Simulation summary

* O vacancy with 2 added H atoms near the amorphous La2O3/amorphous SiO2 interface, d_int = 1.6 Å (in a-SiO2, from interface #1): HISS (remark: one site in one model; shallow levels aren't counted; the passivant doesn't stay bonded at the defect; the defect moves or rebonds away from this site; its depth differs with its charge) stable charge with the Fermi level at the VBM of amorphous La2O3 4 e, stable charge with the Fermi level at the CBM of amorphous La2O3 0.00 e